DFT results

Compound, Symmetry, Case, Theory, Calculated band-gap energy [eV]
Ca₂Si₃O₈, "C2/m, #12", on the lattice of Ca2Ge3O8, LDA, 3.72